CaLa3Ir2 (Ibam) by r2SCAN -> formation enthalpy -0.63 eV/atom
Ta₂MoTe₆ (C2/m, no. 12) by r2SCAN+rVV10 -> absolute value of eQV_zz/h at the molybdenum nucleus 5.28 MHz, maximum molybdenum nuclear quadrupole resonance (NQR) frequency 1.51 MHz